Simulation summary

- BiGaO3 (space group Pnma): HSE06 hybrid DFT computed minimum direct band gap 4.27 eV
- HfRuTaO7 (space group P21/c): r2SCAN+rVV10 computed minimum direct band gap 0.33 eV
- Na2VMnH6 (space group P4/mnc): r2SCAN+rVV10 computed minimum direct band gap 1.37 eV
- Cs2NaEuF6 (space group Fm-3m): HSE06 hybrid DFT computed minimum direct band gap 5.26 eV
- Mg4VO5 (space group R-3m): HSE06 hybrid DFT computed minimum direct band gap 3.44 eV
- Ba4Zn3Fe2Si3O16 (space group P1): HSE06 hybrid DFT computed minimum direct band gap 3.68 eV
- CuPd2F6 (space group Pbca): r2SCAN+rVV10 computed minimum direct band gap 1.34 eV
- CuBe4Zn3P5 (space group Imm2): HSE06 hybrid DFT computed minimum direct band gap 1.49 eV
- Li6NI3 (space group Fm-3m): HSE06 hybrid DFT computed minimum direct band gap 3.68 eV, computed band-gap energy (incl. SOC) 3.52 eV
- CsInSiO4 (space group R-3): r2SCANh computed minimum direct band gap 4.40 eV, density 4.10 g/cm^3, energy relative to competing phases 145 meV atom⁻¹
- Sr5Ga3TiNb3O18 (space group P3): r2SCAN meta-GGA computed minimum direct band gap 1.95 eV
- CaMgFe4O8 (space group P-31m): HSE06 hybrid DFT computed minimum direct band gap 4.77 eV, density 4.05 g/cm^3, energy relative to competing phases 87 meV atom⁻¹
- LiZn3PN4 (space group P-43m): HSE06 hybrid DFT computed minimum direct band gap 3.95 eV
- Fr3SbTe4 (space group I-43m): HSE06 hybrid DFT computed minimum direct band gap 1.60 eV
- CuAlSi2N4 (space group I-4): HSE06 hybrid DFT computed minimum direct band gap 4.13 eV
- K2LiSb3O9 (space group Pnn2): HSE06 hybrid DFT computed minimum direct band gap 4.04 eV
- Tl4HgPdSe4 (space group I-4): HSE06 hybrid DFT computed minimum direct band gap 0.55 eV
- ClF·HF (space group P21): HSE06 hybrid DFT computed minimum direct band gap 4.71 eV
- AuAlP2 (space group P42/ncm), without spin polarization: r2SCAN+rVV10 computed minimum direct band gap 2.08 eV
- Nb2MoO6 (space group P42/mnm): r2SCAN meta-GGA computed minimum direct band gap 0.38 eV
- ZrV2O5 (space group P21/c): r2SCAN+U+rVV10 computed minimum direct band gap 1.06 eV
- GaZrO4 (space group P-1): r2SCAN meta-GGA computed minimum direct band gap 1.19 eV
- SbI2F (space group P-1): HSE06 hybrid DFT computed minimum direct band gap 2.93 eV
- Si3As2Se3 (space group P2/c): r2SCAN+rVV10 computed minimum direct band gap 1.32 eV
- Gd2SnO5 (space group Cm): r2SCAN+rVV10 computed minimum direct band gap 3.21 eV
- MgB2C2 (space group Cmce): HSE06 hybrid DFT computed minimum direct band gap 2.00 eV
- B2CO5 (space group Cmc21): HSE06 hybrid DFT computed minimum direct band gap 9.72 eV
- Cs4Ag2VPS8 (space group P1): HSE06 hybrid DFT computed minimum direct band gap 2.60 eV, density 3.42 g/cm^3
- Rb3SmSb2 (space group Pccm): HSE06 hybrid DFT (remark: 4f levels left out) computed minimum direct band gap 1.47 eV
- WSb2Se5 (space group P1): r2SCAN+rVV10 computed minimum direct band gap 0.74 eV
- BaAuGaSe3 (space group P4cc): r2SCAN meta-GGA computed minimum direct band gap 1.71 eV
- Sr2MgAlN3 (space group P-1): r2SCAN meta-GGA computed minimum direct band gap 2.45 eV